DFT results

* GeBiSbS₄, isolated sheet, under an in-plane biaxial strain of +0.8%: PW91 (remark: doubtful) electron affinity 5.91 eV